Simulation summary

Calculations on an Ir_{Os} center in CsK₂OsO₄ [I-4m2, tetragonal] (1 in 4) with LDA yield a density of states N(E) averaged over approximately EF ± 0.4 eV of 0.649 states/eV per atom, a spin polarization near the Fermi level of 23.13 %, a net μ_spin per cell of 2.561 μB and a max. atomic spin moment ms of 0.470 μB.

Calculations on a V_{N} (q = 0) center in Ga₄NAs₃ [Amm2, orthorhombic] (32-atom cell) with HSE12s yield a density of states N(E) averaged over approximately EF ± 0.4 eV of 0.096 states/eV per atom.